When the etch step *Hf + *OH + HF(g) → *Hf-F + H2O(g) (HF turning OH into H2O) on hydroxylated monoclinic HfO2(-111), with 2.3 terminal OH and 2.3 bridging OH per nm² (1.31 nm² cell) is calculated with r²SCAN+rVV10 (remark: not checked against measurements; a better way to the gas may need less), the product desorption energy is 1.21 eV.

We ran r²SCAN+rVV10 on polar orthorhombic ZrO2 (space group 29) with cation-site Mg at 3.12% and compensating O vacancies on 1.56% of the O sublattice ((111) film, 0% biaxial strain, Zr31MgO63 SQS cell, single domain, axis 1 = long axis, axis 3 ∥ P (fluorite reference)) (remark: not checked against measurements) and found that its elastic stiffness constant C11 is 354 GPa, its elastic stiffness constant C22 is 375 GPa, its elastic stiffness constant C33 is 373 GPa, its elastic stiffness constant C23 is 124 GPa, its elastic stiffness constant C13 is 106 GPa and its elastic stiffness constant C12 is 137 GPa.